Calculations on [Cu(C2H3O3)(H2O)] in water (distorted T-shaped, singlet, ligand bound by 1 alcohol OH and 1 carboxyl O, protonated at coordinated alcohol O; ligand, in any protonation state: glycolate) with B3LYP-D4/C-PCM with no outer waters yield a O-H bond length of the most positive H of 0.972 Å, a zero-point energy of 211.1 kJ/mol and a coordination number of Cu of 3.
With B3LYP-D4/C-PCM with no outer waters, we obtain for the aqueous [Co(C6H4O7)(H2O)3]⁻ ion (octahedral, singlet, ligand bound by 1 alcohol O and 2 carboxyl O; ligand, in any protonation state: citrate) a O-H bond length of the most positive H of 0.973 Å, a zero-point energy of 484.7 kJ/mol and a coordination number of Co of 6.
With B3LYP-D4/C-PCM with no outer waters, we obtain for [Sr(C2H4NO2)(OH)(H2O)6] in water (distorted dodecahedral, singlet, ligand bound by 1 carboxyl O; ligand, in any protonation state: glycinate) a O-H bond length of the most positive H of 0.969 Å, a zero-point energy of 585.4 kJ/mol and a coordination number of Sr of 8.
Calculations on aqueous [TiCl(OH)(H2O)4]⁺ (octahedral, doublet) with B3LYP-D4/C-PCM with no outer waters yield a O-H bond length of the most positive H of 0.972 Å, a zero-point energy of 290.2 kJ/mol and a coordination number of Ti of 6.
With B3LYP-D4/C-PCM with no outer waters, we obtain for the SiO2(C6H5O3)(OH)²⁻ ion in water solution (tetrahedral, singlet, ligand bound by 1 phenolic O; ligand, in any protonation state: maltolate) a O-H bond length of the most positive H of 0.968 Å, a zero-point energy of 323.0 kJ/mol and a coordination number of Si of 4.
Calculations on [Mn(C2H5NO2)(OH)(H2O)4]²⁺ in aqueous solution (octahedral, quintet, ligand bound by 1 carboxyl O, protonated at amine N; ligand, in any protonation state: glycinate) with B3LYP-D4/C-PCM with no outer waters yield a O-H bond length of the most positive H of 0.973 Å, a zero-point energy of 513.4 kJ/mol and a coordination number of Mn of 6.
With B3LYP-D4/C-PCM with no outer waters, we obtain for [Co(C3H4N2)(OH)(H2O)4]²⁺ in aqueous solution (octahedral, singlet, ligand bound by 1 ring N, protonated at ring N; ligand, in any protonation state: imidazole) a O-H bond length of the most positive H of 0.974 Å, a zero-point energy of 506.1 kJ/mol and a coordination number of Co of 6.
With B3LYP-D4/C-PCM with no outer waters, we obtain for aqueous [In(C2HO4)(H2O)5]²⁺ (octahedral, singlet, ligand bound by 1 carboxyl O, protonated at carboxyl O; ligand, in any protonation state: oxalate) a O-H bond length of the most positive H of 0.974 Å, a zero-point energy of 426.4 kJ/mol and a coordination number of In of 6.
Calculations on the [Fe(C3H3O4)(H2O)5]⁺ cation in water (octahedral, quintet, ligand bound by 1 carboxyl O, protonated at carboxyl O; ligand, in any protonation state: malonate) with B3LYP-D4/C-PCM with no outer waters yield a O-H bond length of the most positive H of 0.971 Å, a zero-point energy of 494.2 kJ/mol and a coordination number of Fe of 6.
Calculations on the aqueous [GeF2(OH)]⁻ ion (trigonal pyramid, spin singlet) with B3LYP-D4/C-PCM with no outer waters yield a O-H bond length of the most positive H of 0.970 Å, a zero-point energy of 40.9 kJ/mol and a coordination number of Ge of 3.
Calculations on [Zr(C4H4O5)(OH)2(H2O)2] in water (distorted pentagonal bipyramidal, singlet, ligand bound by 1 alcohol OH and 2 carboxyl O, protonated at coordinated alcohol O; ligand, in any protonation state: L-malate) with B3LYP-D4/C-PCM with no outer waters yield a O-H bond length of the most positive H of 0.972 Å, a zero-point energy of 425.8 kJ/mol and a coordination number of Zr of 7.
Calculations on [RuO(SO4)(H2O)4] in water (octahedral, triplet, ligand bound by 1 sulfuryl O; ligand, in any protonation state: sulfate) with B3LYP-D4/C-PCM with no outer waters yield a O-H bond length of the most positive H of 0.974 Å, a zero-point energy of 323.2 kJ/mol and a coordination number of Ru of 6.